Computed values

ωB97X-D3(BJ) predicts that gaseous Y(NMe2)2(OH) (name: bis(dimethylamido)(hydroxo)yttrium) has a center-to-ligand Y-N separation of 2.155 Å, an Y–O distance of 2.043 Å, a bond angle ∠(N–Y–N) of 121 °, a smallest N–Y–O valence angle of 119 ° and a maximum N–Y–O valence angle of 120 °.